DFT results

| crystal | space group | method | result |
|---|---|---|---|
| LiSr2AgSb2 | Pmmn, No. 59 | r2SCAN | mass density 5.21 g/cm3; decomposition energy ΔE_d (compound minus competing phases) 3 meV/atom; atomisation energy per atom 3.19 eV atom⁻¹ |
| Li2ZnZrO4 | I-4m2 | r2SCAN | mass density 4.91 g/cm3; decomposition energy ΔE_d (compound minus competing phases) 46 meV/atom; atomisation energy per atom 5.29 eV atom⁻¹ |
| HoIrGe2 | Immm, No. 71 | r2SCAN | mass density 11.13 g/cm3; decomposition energy ΔE_d (compound minus competing phases) -25 meV/atom; DOS at the Fermi level 0.30 per eV per atom |
| NiGe2 | Cmce, No. 64 | r2SCAN | mass density 7.62 g/cm3; decomposition energy ΔE_d (compound minus competing phases) 89 meV/atom; atomisation energy per atom 4.22 eV atom⁻¹; DOS at the Fermi level 0.37 per eV per atom |